Computed values

## Zr at the coincidence interface of Ir(111) with Si-terminated 3C-SiC(111), one solute atom per 0.77 nm², matched at 4:3 surface cells, rotated by 30°, SiC strained by 1.9% and 1.9%
RPBE results
remark: not checked against measurements; an idealized interface, with no sites tried inside the SiC
segregation energy at the most stable site, relative to a substitutional site in bulk Ir (negative = favorable segregation): -0.78 eV

## gaseous Li(OAc), name: (acetato)lithium
binary-encounter-Bethe (BEB) theory on G0W0 levels//ωB97X-D3(BJ) results
remark: not checked against measurements
total electron-impact ionization cross section at 100 eV: 9.82 Å²
total electron-impact ionization cross section at 200 eV: 8.11 Å²
total electron-impact ionization cross section at 500 eV: 4.92 Å²
total electron-impact ionization cross section at 1000 eV: 3.03 Å²

## gaseous SbOBr3, name: tribromooxoantimony
G0W0@ωB97X-D3(BJ)//ωB97X-D3(BJ) results
remark: not checked against measurements
ionization energy of occupied level 2, counted from the highest, degenerate levels grouped: 11.6 eV
ionization energy of occupied level 3, counted from the highest, degenerate levels grouped: 11.8 eV
ionization energy of occupied level 4, counted from the highest, degenerate levels grouped: 12.2 eV
ionization energy of occupied level 5, counted from the highest, degenerate levels grouped: 13.4 eV
ionization energy of occupied level 6, counted from the highest, degenerate levels grouped: 14.3 eV
ionization energy of occupied level 7, counted from the highest, degenerate levels grouped: 18.4 eV

## sapphire (Al2O3), substitutional La on the Al site neighboring substitutional La on the Al site (La(Al)–La(Al)), charge +1, spin 1/2, about C1 symmetry, nucleus: O with 4 Al at 1.84 to 1.99 Å, 2.57 Å from the atom with the most spin
HSE06 results
smallest-magnitude principal value of the ¹⁷O hyperfine tensor: 1.24 MHz
principal component of A(¹⁷O) with the second-largest magnitude: 1.28 MHz
oxygen-17 hyperfine interaction tensor eigenvalue farthest from zero: -12.3 MHz
core spin-polarisation contribution to A_iso(¹⁷O): 3.53 MHz